| Compound | Symmetry | Case | Functional | Remark | Result |
|---|---|---|---|---|---|
| AsP5 | Cm | - | r²SCAN+rVV10 | - | formation energy 0.03 eV/atom |
| Y3BeCrS7 | P63 | - | r²SCAN and HSE06 | - | largest shear thickness coupling k2 1.6 %; largest clamped film e31f 0.49 C/m²; largest harvesting figure 1.8 GPa |
| Nd3WO6(BO3) | P63 | - | r²SCAN | - | elastic constant (C11) 221 GPa; elastic constant (C12) 97.0 GPa; elastic constant (C13) 89.9 GPa; elastic constant (C33) 213 GPa; elastic constant (C44) 56.6 GPa |
| FeOTe | Pmma | - | r²SCAN+rVV10 | - | formation energy -0.79 eV/atom |
| LiSbS2 | R-3 | - | r²SCAN | - | strongest infrared line 193 cm-1; strongest infrared line's intensity 931 km/mol; total infrared intensity 2279 km/mol; highest polar longitudinal frequency 369 cm-1 |
| MgFeCrO4 | P4122 | - | r²SCAN+U | - | mean phonon frequency (Mg) 350 cm-1; mean phonon frequency (Fe) 270 cm-1; mean phonon frequency (Cr) 325 cm-1; mean phonon frequency (O) 470 cm-1 |
| In2Sn3S7 | P21/m | - | r²SCAN+SOC | The undoped crystal's own electrons and holes change the coefficient by 10 μV/K or more up to 10¹⁸ per cm³ at 600 K and up to 10¹⁹ at 900 K, and the second set's often at heavier doping and lower temperature too. Those values hang on the gap, and on giving electrons and holes the same relaxation time. r2SCAN usually makes a gap too narrow. HSE06 gives these bands a gap of 1.02 eV | undoped conductivity over relaxation time (best conducting, 600 K) 0.014 ×10¹⁸ per Ω m s; undoped conductivity over relaxation time (best conducting, 900 K) 0.22 ×10¹⁸ per Ω m s; undoped conductivity over relaxation time (second, 600 K) 0.0085 ×10¹⁸ per Ω m s; undoped conductivity over relaxation time (second, 900 K) 0.10 ×10¹⁸ per Ω m s; undoped conductivity over relaxation time (third, 600 K) 0.0061 ×10¹⁸ per Ω m s; undoped conductivity over relaxation time (third, 900 K) 0.075 ×10¹⁸ per Ω m s |
| SrLa4Al4TiO15 | Cmmm | positive charge carriers (holes) | HSE06+SOC | - | Seebeck coefficient at 600 K (doping 1e+18 per cm³) 783 μV/K; Seebeck coefficient at 600 K (doping 1e+19 per cm³) 584 μV/K; Seebeck coefficient at 600 K (doping 1e+20 per cm³) 387 μV/K; Seebeck coefficient at 600 K (doping 1e+21 per cm³) 195 μV/K |
| Ba3Sc2MoO9 | P-3m1 | free carriers (electrons) | HSE06+SOC | - | Seebeck coefficient at 300 K (doping 1e+18 per cm³) -690 μV/K; Seebeck coefficient at 300 K (doping 1e+19 per cm³) -492 μV/K; Seebeck coefficient at 300 K (doping 1e+20 per cm³) -296 μV/K; Seebeck coefficient at 300 K (doping 1e+21 per cm³) -117 μV/K |
| monoclinic Ca2Nb2O7 | - | - | r²SCAN | signs depend on the cell's orientation | electrons' part of the Pockels coefficient (r22) 1.35 pm/V; electrons' part of the Pockels coefficient (r32) 0.19 pm/V; electrons' part of the Pockels coefficient (r61) 0.40 pm/V; electrons' part of the Pockels coefficient (r12) 0.38 pm/V; electrons' part of the Pockels coefficient (r43) 0.18 pm/V; electrons' part of the Pockels coefficient (r41) 0.00 pm/V |
| CuCrS2 | R3m | at 300 K | r²SCAN | - | lattice thermal conductivity within one 100 nm grain (a) 2.1 W/(m K); lattice thermal conductivity within one 100 nm grain (b) 2.1 W/(m K); lattice thermal conductivity within one 100 nm grain (c) 1.4 W/(m K) |
| Ca2Pt3O8 | C2/m | - | r²SCAN | - | rms displacement along one axis at 0 K (Ca) 0.046 Å; rms displacement along one axis at 0 K (Pt) 0.026 Å; rms displacement along one axis at 0 K (O) 0.053 Å |